electron-capture-induced dissociation of vapor-phase Ge(SiH₃) into SiH₃ and Ge⁻ by CCSD(T)//ωB97X-D3(BJ) (remark: not checked against measurements) -> thermochemical threshold E_th(0 K) 1.03 eV
the gas-phase dissociative electron attachment e⁻ + SnF2(OH)2 → SnF2(OH) + OH⁻ by r²SCAN-D4//ωB97X-D3(BJ) (remark: not checked against measurements) -> thermochemical threshold E_th(0 K) 1.88 eV